First-principles data

Compound	Symmetry	System	Theory	Remark	Result
hexagonal lanthanum(III) oxide	-	S at the O position (6-fold site), substituted fraction x = 1/18	r2SCAN+D3(BJ)	-	substitution energy 1.86 eV
hexagonal Ti6CoGa2	#189	Mn at the Ti position (14-fold site), 8.33% Mn substitution	PBEsol	doubtful	net spin magnetic moment per cell 0.620 Bohr magnetons
monoclinic SnBiSbTe4	#10	isolated sheet, 1 monolayer	rVV10	-	ionization energy 5.20 eV
hexagonal Zr3GaN2	#194	As at the N position, substituted fraction x = 1/12	PET-MAD-S 1.6 (machine-learned potential)	-	substitution energy 3.79 eV
Ra2LaOsO6	Fm-3m	(110) surface, 6.1 Å film	r2SCAN	not the ground state	highest spin moment of any atom 1.384 Bohr magnetons
trigonal In6P4AsSb	#156	Ge at the As position, substituted fraction x = 1/4	r2SCAN	doubtful	substitution energy 1.03 eV
monoclinic GaAlN2 (0 1 0) surface	#8	thickness t = 6.3 Å	r2SCAN	-	electron affinity (EA) 3.32 eV
CuRh2O4	Fd-3m	neutral Rh vacancy, 28-atom cell	AM05	-	DOS within ~0.4 eV of EF 0.858 states/eV per atom; net spin magnetic moment per cell 0.008 Bohr magnetons; highest spin moment of any atom 0.001 Bohr magnetons
monoclinic Pb2Sn2SeTe3 (1 0 0) surface	#12	thickness t = 21.8 Å	LDA	-	theoretical energy band gap 0.29 eV
CaZrIr4Si4	P4/mmm	Ge substituting for Si (site 2 of 2), 1 in 16	r2SCAN	-	a 4.028 Å; unit-cell parameter c 9.920 Å; avg. dopant–NN distance (5 neighbors) 2.473 Å; volume change per atom 0.425 %
orthorhombic HfW2MoSi7As	#38	middle dopant pair	r2SCAN+rVV10	doubtful: the reference from which the result counts may be unsound	E_int of the pair (< 0 for attraction) 0.043 eV
GdRhSi	Pnma	-	r2SCAN	doubtful: it includes the strain energy of another functional's geometry	formation enthalpy -1.03 eV per atom
trigonal Cu2Al	#164	-	r2SCAN	-	DOS within ~0.2 eV of EF 0.214 states/eV per atom
tetragonal Mn8In	#139	-	PBEsol	-	ρ 8.946 g/cm³; ⟨dNN⟩ 2.314 Å; a 7.607 Å; unit-cell parameter c 3.556 Å; mean bond length at the Mn site for 12-fold coordination 2.517 Å
Ag9ZnAl2	P4/mmm	Pd substituting for Ag (site 3 of 4), 1 in 18	r2SCAN	doubtful: the k-mesh, or the interpolation on it, may be too coarse	a 4.002 Å; unit-cell parameter c 12.32 Å
tetragonal In2S2Te	#109	P at the S position, substituted fraction x = 1/12	HSE06	doubtful: it includes the strain energy of another functional's geometry	substitution energy 2.38 eV
monoclinic MgCdZnS3	#8	neutral Cd-site vacancy, 36-atom supercell, referenced to the pure elements	PET-OMat-S (machine-learned potential)	-	defect formation energy 4.00 eV
KNaEuNbO5	P4/nmm	(100) surface, 11.3 Å film	GAM	-	highest spin moment of any atom 6.281 Bohr magnetons
trigonal SrAg2SeTe (11-20) surface	#156	thickness t = 9.0 Å	revTPSS	-	electron affinity (EA) 3.28 eV
monoclinic FeSeS	#14	neutral Fe-site vacancy, 24-atom host supercell	HSE06	-	theoretical largest energy gap near the Fermi level 1.305 eV; theoretical energy of the lowest unoccupied state relative to the highest occupied state 0.271 eV
In4P3Sb	-	(11-20) film, about 11 Å thick ({110} on the underlying cubic axes), with Bi for the outermost Sb	HSE12s	-	ionization energy 5.07 eV
trigonal CdZn7S6Te2	#156	-	PBEsol	-	bulk modulus B 66 GPa
orthorhombic SrMgAgAl2	#44	-	PBEsol	-	Debye temperature ΘD from the average sound velocity 302.9 K
delta-Pd2Al3	-	Si at the Pd position, substituted fraction x = 1/18	HSE06	-	substitution energy 2.70 eV